{"compound": "MoTaN2", "space_group": "Pnnm", "method": "PET-MAD-S 1.6 (machine-learned potential)", "lowest optical phonon at the zone centre (negative if imaginary) [cm⁻¹]": -185.6}
{"compound": "CdHg5S3Te3", "space_group": "P3m1", "method": "Stillinger-Weber (force field)", "lowest optical phonon at the zone centre (negative if imaginary) [cm⁻¹]": 21.37}
{"compound": "hexagonal O3Y2", "space_group": "P-3m1", "method": "GGA-PBEsol", "lowest optical phonon at the zone centre (negative if imaginary) [cm⁻¹]": 140.1, "mean electronic relative permittivity": 4.503, "experimental value": "O3Y2 (Ia-3): electronic permittivity = 3.64"}
{"compound": "HfP6Sr", "space_group": "Cm", "method": "PET-MAD-S 1.6 (machine-learned potential)", "lowest optical phonon at the zone centre (negative if imaginary) [cm⁻¹]": 90.99}
{"compound": "GeO8Zr3", "space_group": "Pmm2", "method": "MACE-MPA-0 (machine-learned potential)", "lowest optical phonon at the zone centre (negative if imaginary) [cm⁻¹]": 80.89}
{"compound": "2H-MoTe2", "space_group": "P6_3/mmc", "system": "biaxial ε_∥ = -1%, (0001) plane", "method": "rev-vdW-DF2", "lowest optical phonon at the zone centre (negative if imaginary) [cm⁻¹]": 24.68}
{"compound": "K2ClI", "space_group": "P4/mmm", "system": "on the lattice of Tl2ClI", "method": "r²SCAN", "lowest optical phonon at the zone centre (negative if imaginary) [cm⁻¹]": 37.98, "mean electronic relative permittivity": 2.452, "long-wavelength refractive index (mean over directions)": 1.566, "birefringence (extraordinary less ordinary index)": -0.010}
{"compound": "ClInO", "system": "two-dimensional structure, under an in-plane biaxial strain of -1.2%", "method": "SevenNet-l3i5 (machine-learned potential)", "lowest optical phonon at the zone centre (negative if imaginary) [cm⁻¹]": 66.85}